First-principles data

crystal; space group; system; theory; mean atomic volume [Å3/atom]
RhNiCs2S4; #10; (1,1) superlattice; HISS; 22